Calculated properties

## amorphous In-Zn-O with In:Zn = 2:1, O atom (bonded to 4 In; 3.86 Å from the defect) at an O vacancy (charge 0; the missing O was bonded to 2 In and 2 Zn; nearest metals In at 1.7 Å, Zn at 2.2 Å, In at 2.4 Å, Zn at 2.6 Å and Zn at 3.3 Å)
DFT-r2SCAN results
remark: such values missed their lab check; a learned potential made the glass
¹⁷O quadrupolar coupling constant C_Q: 3.54 MHz
electric field gradient asymmetry parameter: 0.17